Simulation summary

ZrCuGa in F-43m, cubic, scandium at the zirconium position, substitution level 1/8 / HSE / density of states N(E) averaged over approximately E_F ± 0.4 eV 0.388 states/eV per atom
ordered YTe0.5Se0.5 in R3m, rhombohedral, chlorine at the selenium position, substitution level 1/7 / HSE / density of states N(E) averaged over approximately E_F ± 0.4 eV 0.372 states/eV per atom
HfRuPdGa in I-4m2, tetragonal, zirconium at the hafnium position, substitution level 1/8 / HSE12 / density of states N(E) averaged over approximately E_F ± 0.4 eV 0.200 states/eV per atom
PdNi4In in F-43m, cubic / BEEF-vdW / density of states N(E) averaged over approximately E_F ± 0.4 eV 1.158 states/eV per atom
Ti6TaAlC4 in P-6m2, hexagonal / r2SCAN+D3(BJ)-ATM / density of states N(E) averaged over approximately E_F ± 0.4 eV 0.444 states/eV per atom
C38-type manganese aluminum germanide, arsenic at the aluminum position, substitution level 1/8 / mBEEF / density of states N(E) averaged over approximately E_F ± 0.4 eV 0.445 states/eV per atom / spin polarization near E_F 9.93 % / net spin magnetization integrated over the cell 21.61 Bohr magnetons / largest on-site spin moment 2.996 Bohr magnetons
B7N5P2 in R3m, rhombohedral, silicon at the phosphorus position (site 2 of 2), 12.5% Si-doped / HSE / density of states N(E) averaged over approximately E_F ± 0.4 eV 0.041 states/eV per atom
La4CuZn in P4/mmm, tetragonal / GGA-PBEsol / density of states N(E) averaged over approximately E_F ± 0.4 eV 1.210 states/eV per atom
Ta2Se in P4/nmm, tetragonal, iron at the tantalum position (14-fold site), substitution level 1/16 / r2SCAN+D3(BJ) / density of states N(E) averaged over approximately E_F ± 0.4 eV 0.554 states/eV per atom / spin polarization near E_F 3.37 % / net spin magnetization integrated over the cell 3.678 Bohr magnetons / largest on-site spin moment 2.795 Bohr magnetons
TaPtSe3Te in Cm, Nb substituting for Ta, 16.7% Nb / r2SCAN+rVV10 / density of states N(E) averaged over approximately E_F ± 0.4 eV 0.468 states/eV per atom
Ti8CN4 in P-4m2, Mn substituting for Ti (site 1 of 4), 1 in 16 / GGA-PBEsol / density of states N(E) averaged over approximately E_F ± 0.4 eV 0.582 states/eV per atom / spin polarization near E_F 2.20 % / net spin magnetization integrated over the cell 1.485 Bohr magnetons / largest on-site spin moment 1.425 Bohr magnetons
In4N3As in Pmm2, orthorhombic / r2SCAN+SOC / density of states N(E) averaged over approximately E_F ± 0.4 eV 0.067 states/eV per atom